Crystal; Space group; Theory; Reflectance (450 nm) [%]; Reflectance (550 nm) [%]; Reflectance (633 nm) [%]; Reflectance (650 nm) [%]
La6CN3F2; C2/m; r²SCAN; 13; 17; 24; 27
LaCuZnGe2; I-4m2; r²SCAN; 55; 52; 52; 52
YPdCuGa2; I-4m2; r²SCAN; 32; 59; 75; 78
Er3Ni6Ga2; Im-3m; r²SCAN; 53; 66; 70; 70